Calculated properties

With r²SCAN, we obtain for InAuNb<sub>6</sub> [#200] a N(E<sub>F</sub>) of 1.50 per eV per atom.

Calculations on Ra2MgPtO6 [Fm-3m] with r²SCAN yield a magnetic moment per atom of 0.20 μB/atom.